Calculated properties

crystal & system & method & remark & barrier height from the adsorbed reactant to the transition state [eV] \\
\hline
the reaction N2H4* → 2 NH2* on Ru(0001) precovered with 5.9 C2H5 per nm² & 1.02 nm² cell & RPBE//rev-vdW-DF2 & the reactant is unbound in this method, so this means little & 0.37 \\
reaction Rh(EtCp)(cod)* → Rh(cyclo[CCH2CH2CHCHCH2CH2CH])(EtCp)* + H* on Rh(211) precovered with 7.9 NH per nm² & 1.78 nm² cell, cod: 1,5-cyclooctadiene & rev-vdW-DF2 & this method missed its lab check on clean surfaces' barriers & 0.65 \\
the reaction Ir(MeCp)(chd)* → Ir(cyclo[C(CH2)CHCHCHCH])(chd)* + H* on Ir(211) precovered with 7.7 O per nm² & 1.82 nm² cell, chd: 1,3-cyclohexadiene & optB88-vdW//rev-vdW-DF2 & the same calculation in rev-vdW-DF2 missed its lab check on clean surfaces' barriers; an adsorbate's ring lies on the surface, and has nearly left its metal; an adsorbed state may be short-lived & 1.34 \\
the reaction Mo(CH2CHCH2)Cp(CO)2* → Mo(CH2CHCH2)Cp(CO)* + CO* on Mo(321) precovered with 10.8 O per nm² & 1.67 nm² cell & r²SCAN+rVV10//rev-vdW-DF2 & the same calculation in rev-vdW-DF2 missed its lab check on clean surfaces' barriers; an adsorbed state may be short-lived; it may split as it lands; the barrier may be far too high, as the path may not begin at the reactant's lowest pose; the saddle has no imaginary mode on a rigid slab & 1.14 \\